## gas-phase formation of Al(CH$_{3}$)$_{2}$I and AlClI$_{2}$ from Al(CH$_{3}$)$_{2}$Cl and AlI$_{3}$ via ligand exchange
collision-limit rate theory on ωB97M-V//ωB97X-D3(BJ) results
remark: not checked against measurements; no saddle was found, and the real rate may be far lower
log10 of an upper limit on the reaction probability per collision at 100 °C in the high-pressure limit: -0.2
log10 of an upper limit on the reaction probability per collision at 200 °C in the high-pressure limit: -0.2
log10 of an upper limit on the reaction probability per collision at 300 °C in the high-pressure limit: -0.2
log10 of an upper limit on the reaction probability per collision at 400 °C in the high-pressure limit: -0.1

## SiCl$_{2}$(CH$_{3}$)$_{2}$/W(110) adsorption system
r2SCAN+rVV10//rev-vdW-DF2 results
remark: the same calculation in rev-vdW-DF2 missed its lab check
E$_{ads}$ (negative if bound): -0.84 eV
E$_{form}$ using CH$_{4}$, SiH$_{4}$, HCl and H$_{2}$ gases as references: -2.34 eV

## β-Ga2O3 (C2/m), Al on Ga's site, tetrahedral Ga site, neutral, 1e20 defects/cm³
PBEsol (partly with r2SCAN force constants) + T-matrix and Boltzmann transport results
remark: the same calculation in r2SCAN missed its lab check; the longest shear waves are probably too slow
mode-averaged phonon-defect scattering rate at 1 THz with only the interatomic force constants (IFCs) perturbed: 0.010 ns⁻¹

## reaction Al(N(CH3)2)(Cp)* → Al(N(CH3)2)* + (Cp)* on Al-terminated Al3Ta(110)
RPBE//rev-vdW-DF2 results
activation barrier relative to the adsorbed reactant: 1.31 eV

## clean TiN(100) surface, reaction MoOF4 → MoOF3* + F* at a full inhibitor layer of butanethiol (bound by BuSH → C4H9S* + ½ H2; 5.6 per nm²), less one molecule per cell,, 1.78 nm² periodic slab model
optB88-vdW//r2SCAN+rVV10 results
remark: not checked against measurements; from a constrained structure, not a true saddle; the inhibitors move aside, over an unknown barrier; the reference layer relaxed to a lower form; the top may be a constrained point on the way into the layer
transition-state level, with the zero of energy at the separated reactants: -0.83 eV
E$_{TS}$(inhibited) − E$_{TS}$(uninhibited), each at its best site: 2.72 eV

## fluorinated monoclinic HfO2(-111), with 18.3 F per nm², F atom (bonded to 2 Hf of the surface) of reacted F2 (split into 2 × F (on Hf)), coverage 0.76 per nm²
r2SCAN+rVV10 results
remark: the surface is metastable, as it has a lower form; other products may be lower
d$_{min}$(F_ads–Hf_surf): 2.11 angstrom
longest F–Hf bond length to the surface: 2.14 angstrom
height along the surface normal, measured from the adsorbate-free slab's topmost heavy atom: -0.8 angstrom

## monoclinic ZrO2 (P21/c), interstitial C
DFT-HSE06 results
remark: a further charge may be stable; a lower state may be missing; this method missed its lab check
highest stable charge q: 4 e
lowest charge state that is stable: 0.00 e

## reaction Cu(cyclo[CCHCHCHCH])(P(CH3)3)* → Cu(P(CH3)3)* + cyclo[CCHCHCHCH]* on Cu(111)
rev-vdW-DF2 results
remark: this method missed its lab check; the top lies below the separated reactants or products
activation barrier relative to the adsorbed reactant: 0.72 eV

## AlN in the zinc blende structure with magnesium occupying 4.17% of the cation sites and oxygen 4.17% of the anion sites, zero pressure, one Al$_{46}$Mg$_{2}$N$_{46}$O$_{2}$ SQS
HSE06 on r2SCAN+rVV10 geometries results
remark: not checked against measurements
total energy difference with respect to the wurtzite phase: 54.7 meV per formula unit

## non-crystalline Si$_{3}$N$_{4}$ with 4.3 surface NH$_{2}$ and 4.3 surface NH per square nanometer, MoCl5 adsorbed on a full inhibitor layer of octylphosphonic acid (bound by OctPO3H2 + NH2* → PC8H18O3* + NH3; 4.3 per nm²), less one molecule per cell,, 1.16 nm² slab cell, gas phase at 10 Pa
transition-state theory on rev-vdW-DF2//r2SCAN+rVV10 results
remark: not checked against measurements; one patch of a glass that a learned potential made; the reference layer relaxed to a lower form; the slab has a lower form; with estimated vibrations
log10 of the equilibrium fractional coverage of the molecular (non-dissociated) precursor state at 400 °C, ignoring its reactions: -10.1

## gas-phase reaction BiH2(NEt2) → BiH3 + EtN=CHMe
transition-state theory on r2SCAN-D4//PBE0-D3(BJ) results
remark: not checked against measurements
decadic logarithm of k∞ in s⁻¹ at a temperature of 200 °C: -11.8
decadic logarithm of k∞ in s⁻¹ at a temperature of 300 °C: -7.4
decadic logarithm of k∞ in s⁻¹ at a temperature of 400 °C: -4.2

## CH$_{2}$C adsorbed on the Ni/Si termination of NiSi(111)
RPBE//rev-vdW-DF2 results
remark: the same calculation in rev-vdW-DF2 missed its lab check
formation energy with CH$_{4}$(g) and H$_{2}$(g) as reference states: 2.58 eV

## hexagonal boron nitride, interstitial Li
DFT-HSE06 results
d$_{min}$(Li–N), q = +1: 2.22 angstrom
d$_{min}$(Li–B), q = 0: 2.09 angstrom

## bare W(110) versus amorphous Si$_{3}$N$_{4}$ with surface densities of 4.3 nm⁻² NH$_{2}$ and 4.3 nm⁻² NH, initial uptake of MoCl5 after the inhibitor aniline (100 Pa; a layer with a one-molecule gap in each cell wherever it stays), precursor pressure of 10 Pa
transition-state theory on r2SCAN+rVV10 (no better than guessing on published processes) results
remark: this method missed its lab check on sticking probabilities; first steps on ideal surfaces, not a film's selectivity; one patch of a glass that a learned potential made; the slab has a lower form; this approach missed its lab check on selectivity; uptake on Si3N4 may be too high; uptake on W(110) may be too high
log10 of the uptake rate ratio of W(110) to Si$_{3}$N$_{4}$ at 250 °C: 0.0
log10 of the uptake rate ratio of W(110) to Si$_{3}$N$_{4}$ at 400 °C: 0.1
log10 of the uptake rate ratio of W(110) to Si$_{3}$N$_{4}$ at 550 °C: 0.5

## aluminum cluster containing 2 atoms, supported on platinum(111), most favorable adsorption geometry found, cluster unreacted with the surface
DFT-PBEsol results
remark: the same calculation in r2SCAN+rVV10 missed its lab check
energy gain per atom on clustering of isolated adatoms (positive if clustering is favourable): -0.05 eV
detachment energy of one atom to an isolated adatom: -0.10 eV
E$_{form}$ per atom (vs. bulk metal): -1.32 eV
E$_{b}$ = (E$_{slab}$ + n E$_{atom}$ − E$_{cluster}$/slab)/n: 5.13 eV

## bare Mo(110), surface Mo atom (bonded to 10 Mo, and to 3 C of the adsorbate; level with the adsorbate-free surface's top heavy atom) beside the adsorbed product of the step aniline → NHPh* + H* (aniline dissociates at a bond to H), coverage 0.89 per nm²
PBEsol ΔSCF on r2SCAN+rVV10 geometries results
remark: its lab check passed, but had no case like this; the product may have lower forms
Mo 3d5/2 BE (vs. E$_{F}$, one-point calibration to experiment): 227.69 eV
Mo 3d5/2 CLS relative to the substrate component: -0.21 eV

## intermediate in the aqueous oxidation of the Si-H bond of Si(GeH3)(SiH3)(OH)-H (a cluster model of SiGe) by HO2⁻, 3 further explicit waters, etchant at 1 mol/L, multistep oxidation; at this point: adduct
ωB97M-V/SMD//B3LYP-D4 results
Wiberg bond index (WBI) for the Si-H bond to the departing group: 0.85
charge of the central Si in Knizia's intrinsic atomic orbital scheme: 0.97 e
q$_{IAO}$(leaving H): -0.20 e

## Sc–Bi pair (neutral atoms, isolated), spin treatment: unrestricted, state: lowest found
scalar-relativistic LDA results
remark: unlike r2SCAN's
N↑ − N↓ at 1.5 Å separation: 0.00
N↑ − N↓ at 1.6 Å separation: 0.00

## Co (P63/mmc), Mn on Co's site at the prismatic ⟨a⟩ edge dislocation, Burgers vector 1/3⟨11-20⟩, line along [0001], glide plane (1-100), one defect per 8.2 Å of line
r2SCAN on RPBE geometries results
remark: this method missed its lab check in other metals; the guest's moment changes sign between sites or methods; this method wrongly puts fcc cobalt below hcp
dislocation binding energy E$_{b}$ (E$_{b}$ > 0 means attraction): 1.00 eV

## ZrO$_{2}$ (polar orthorhombic, No. 29) doped with Gd and Nb on 6.25% and 6.25% of the cation sites respectively, zero pressure, one Zr$_{28}$Gd$_{2}$Nb$_{2}$O$_{64}$ SQS
DFT-PBEsol results
remark: not checked against measurements
bulk modulus (Voigt–Reuss–Hill average): 199 GPa
G$_{VRH}$: 99 GPa

## rutile TiO2 with 2 Al for Ti and 1 O vacancy in 16 formula units, lowest arrangement found, (001) film at +2% biaxial strain, space group Cm, the ideal rutile cell's axes a ≤ b
PBEsol on r2SCAN+rVV10 geometries results
remark: not checked against measurements; the rutile cell can't hold a distortion that may lower it
average a-axis dynamical effective charge of aluminum: 3.90 e
site-averaged b-axis Born effective charge of aluminum: 3.90 e
mean aluminum Born dynamical charge along c: 3.51 e
average a-axis dynamical effective charge of titanium: 5.26 e
site-averaged b-axis Born effective charge of titanium: 5.26 e
mean titanium Born dynamical charge along c: 7.10 e

## SiCl$_{3}$OC(CH$_{3}$)(CHC(CH$_{3}$)(O))(ads) → SiCl$_{2}$OC(CH$_{3}$)(CHC(CH$_{3}$)(O))(ads) + Cl(ads) on CoSi$_{2}$(111) (Si-terminated)
harmonic transition-state theory on RPBE//rev-vdW-DF2 results
300 °C reverse rate constant per site at unit coverages, log10(k/s⁻¹): -3.4
reactive sticking coefficient at 300 °C (log10): -23.7

## a-Al$_{2}$O$_{3}$ with a surface OH coverage of 7.2 per nm², reaction C6H6N* + H* → aniline at a full inhibitor layer of aniline (bound by aniline + OH* → C6H6N* + H2O; 4.5 per nm²), 1.11 nm² periodic slab model
transition-state theory on ωB97M-V//r2SCAN+rVV10 results
remark: r2SCAN+rVV10 missed its lab check on layers' densities and losses; one patch of a glass that a learned potential made; the slab has a lower form
Arrhenius E$_{a}$,fwd at 250 °C: 0.18 eV
base-10 logarithm of the forward rate constant in s⁻¹ at 250 °C: 11.0
log10 of the reverse rate constant in s⁻¹ at 250 °C: 5.5
E$_{a}$,des of the gaseous product at 250 °C (Arrhenius): 1.73 eV
log10(k$_{des}$/s⁻¹) of the gaseous product at 250 °C: 2.1

## the gas-phase dissociative electron attachment e⁻ + AlH(SiH3) → Al(SiH3) + H⁻
ωB97M-V//ωB97X-D3(BJ) results
remark: not checked against measurements
E$_{th}$ (thermochemical, 0 K): 1.28 eV

## InCuPt$_{2}$ (P4/mmm, tetragonal), no grain boundaries, completely diffuse surface scattering, orientation average
r2SCAN with spin–orbit coupling + a Boltzmann size-effect model results
remark: not checked against measurements; its bulk resistivity comes from a calculation that missed its lab check
resistivity at 295 K for a film thickness of 5 nm: 24.0 μΩ·cm
resistivity at 295 K for a film thickness of 10 nm: 16.8 μΩ·cm
resistivity at 295 K for a film thickness of 20 nm: 12.9 μΩ·cm
resistivity at 295 K for a film thickness of 50 nm: 10.3 μΩ·cm

## (100) LiF, reaction Li(py)* + F* → Li vacancy + LiF(py)(g) (py = pyridine) at a top Li atom (originally bonded to 5 F), in-plane supercell area: 1.18 nm2
rev-vdW-DF2//r2SCAN+rVV10 results
remark: not checked against measurements
energy change on desorption of the etch product: 3.30 eV

## reaction CH$_{2}$CHC* + O* → CHCHC* + OH* on the Ir(111) surface
rev-vdW-DF2 results
remark: not checked against measurements
ΔE$_{r}$ (each adsorbed species calculated separately): 0.37 eV

## B-O bond-breaking step in the etching of borosilicate glass by aqueous HF + H$_{3}$O⁺ (cluster model B(OH)F-OSi(OH)$_{3}$), associative route in 1 M pre-associated etchant with 3 extra explicit solvent waters, an alternative to the lowest-lying route located
ωB97M-V/SMD//B3LYP-D4 results
remark: this method missed its lab check; rough, as a constrained structure stands in for a saddle
ΔG‡ at 25 °C (maximum rise in G from the reactants or any prior minimum): 46.8 kJ/mol

## a stack of SiO2 on Si0.5Ge0.5(001) strained to Si, interface 2
DFT-HSE06 results
remark: one small model of the interface; the alloy is an ordered stand-in; this method missed its lab check
height of the Si$_{0.5}$Ge$_{0.5}$ valence band maximum above that of amorphous SiO$_{2}$: 4.67 eV
electron barrier height from the Si$_{0.5}$Ge$_{0.5}$ CBM to the amorphous SiO$_{2}$ CBM: 2.06 eV

## isolated slab with 6 metal-atom layers built from bulk P21/c Hf$_{0.5}$Zr$_{0.5}$O$_{2}$ in the (-111) orientation, Hf and Zr in alternate planes, bare, doped with 2 Gd for Hf and 1 O vacancy per 44 Å² cell, dopants in the second cation layer
one-shot HSE06 on r2SCAN+rVV10 orbitals and geometries results
remark: not checked against measurements; includes a move of the O vacancy to the surface
energy of solution of bixbyite Gd$_{2}$O$_{3}$ with formation of monoclinic HfO$_{2}$: 0.225 eV per Gd

## gaseous BFCl2⁺, doublet, cation of: dichlorofluoroborane
ωB97X-D3(BJ) results
B–F distance: 1.270 angstrom
centre-to-ligand B–Cl distance: 1.758 angstrom
Cl–B–Cl angle: 97 °
chlorine–boron–fluorine angle: 131 °

## Si dangling bond (backed by three O) with added S near the interface of SiO2 on Si(001), 3.1 Å into the a-SiO$_{2}$ from interface 1
HISS results
remark: one site in one model; the site was built around H, so may be tight; a lower structure may be missing; not checked against measurements
dissociation energy for release of a free S atom, defect charge q = 0 in both initial and final states: 3.91 eV
dissociation energy for release of a free S atom, defect charge q = -1 in both initial and final states: 5.41 eV
binding energy E$_{b}$ with respect to a free S atom (E$_{F}$ at the Si VBM, E$_{b}$ > 0 if bound): 3.48 eV
sulfur binding energy referenced to the free atom for a Fermi level in the middle of the silicon band gap (positive when bound): 4.22 eV
energy required to remove S as a free atom with E$_{F}$ at the bottom of the Si conduction band: 4.92 eV